Simulation summary

compound & space group & functional & ΔE_mix vs. Fm-3m Tc and Fm-3m Co [meV/atom] & νH & polycrystalline longitudinal elastic wave velocity vl [km s⁻¹] & transverse sound velocity vt of the polycrystalline aggregate [km s⁻¹] & ΘD (elastic) [K] \\
\hline
CoTc3 & Pm-3m & DFT-PBE & -34.25 & 0.292 & 6.624 & 3.589 & 502.2 \\